Calculated properties

1. Ru [P63/mmc, no. 194], cleavage along a (0001) plane doped with Pd at Ru sites, 3.95 Pd per nm² or 1 per 4 primitive cells of the plane, neutral cell, cut between atomic planes 2.13 Å apart: DFT-r2SCAN (remark: not checked against measurements) change in the rigid work of separation per Pd atom (from the pure crystal's) -0.96 eV, peak traction (in rigid separation) 36.2 GPa, relative change in the peak traction (from the pure crystal's) -8.6 %
2. CoSi2 [Fm-3m, no. 225], cleavage along a (111) plane doped with Pd at Co sites, fluorite-type structure, 2.05 Pd per nm² or 1 per 4 primitive cells of the plane, neutral cell, cut between atomic planes 1.53 Å apart, with Si outermost on both sides: r2SCAN+rVV10 on r2SCAN geometries (remark: not checked against measurements) change in the rigid work of separation per Pd atom (from the pure crystal's) -0.63 eV, peak traction (in rigid separation, estimated at r2SCAN's peak opening) 29.8 GPa, relative change in the peak traction (from the pure crystal's, estimated at r2SCAN's peak opening) -6.4 %